Calculated properties

| Compound | Symmetry | Case | Functional | Remark | Absolute Seebeck coefficient S(T = 900 K) at doping level N = 1e+18 cm⁻³ [μV/K] | Absolute Seebeck coefficient S(T = 900 K) at doping level N = 1e+19 cm⁻³ [μV/K] | Absolute Seebeck coefficient S(T = 900 K) at doping level N = 1e+20 cm⁻³ [μV/K] | Absolute Seebeck coefficient S(T = 900 K) at doping level N = 1e+21 cm⁻³ [μV/K] |
|---|---|---|---|---|---|---|---|---|
| ordered Ge0.25Si0.75O2 | P3_221 | p-type carriers | HSE06 + spin-orbit coupling | The holes are so heavy that they may hop rather than move in bands, which the calculation assumes | 883 | 685 | 486 | 288 |
| AlGaMgTe4 | I-4 | p-type carriers | HSE06 + spin-orbit coupling | - | 680 | 483 | 289 | 119 |
| W3MoSe4S4 | P-6m2 | holes | HSE06 + spin-orbit coupling | - | 466 | 347 | 175 | 92 |
| Bi2O13P4 | C2/c | p-type carriers | r2SCAN + spin-orbit coupling | - | 789 | 591 | 393 | 196 |